| Crystal | System | Functional | Remark | Result |
|---|---|---|---|---|
| In-doped wurtzite Zn0.67Mg0.33O with In on 4.17% of cation sites and charge-compensating vacancies on 2.08% of cation sites | no applied stress, one SQS realization with cell contents Zn29Mg16In2O48, uniformly poled (one domain) | r2SCAN+rVV10 | not checked against measurements | elastic constant C11 197 GPa; elastic constant C12 120 GPa; elastic constant C13 102 GPa; elastic constant C33 159 GPa; elastic constant C44 43 GPa |
| polar orthorhombic (Pca21) ZrO2 with Se on 3.12% of the anion sites | stress-free, Zr32O62Se2 cell, single domain, axis 1 the long one and 3 along the polarization as counted from fluorite | r2SCAN+rVV10 | not checked against measurements | elastic constant C11 357 GPa; elastic constant C22 329 GPa; elastic constant C33 323 GPa; elastic constant C23 119 GPa; elastic constant C13 106 GPa; elastic constant C12 159 GPa |
| polar orthorhombic (Pca21) Hf0.75Zr0.25O2 with Sc on 12.5% of the cation sites and compensating vacancies on 3.12% of the O sites | stress-free, one quasi-random Hf21Zr7Sc4O62 cell, single domain, axis 1 the long one and 3 along the polarization as counted from fluorite | DFT-HSE06 | not checked against measurements | elastic constant C11 329 GPa; elastic constant C22 401 GPa; elastic constant C33 412 GPa; elastic constant C23 129 GPa; elastic constant C13 97 GPa; elastic constant C12 127 GPa |
| Pca2₁ ZrO2 with 6.25% Ca on cation sites, compensated by vacancies on 3.12% of O sites | (001) thin film under 0% epitaxial strain, equal biaxial, one Zr30Ca2O62 SQS supercell, single-domain, Cartesian 1 along the longest lattice vector of the polar cell, 3 along +P with fluorite as the zero of polarization | r2SCAN+rVV10 | not checked against measurements; the polar phase is strongly distorted | elastic constant C11 333 GPa; elastic constant C22 409 GPa; elastic constant C33 404 GPa; elastic constant C23 136 GPa; elastic constant C13 112 GPa; elastic constant C12 133 GPa |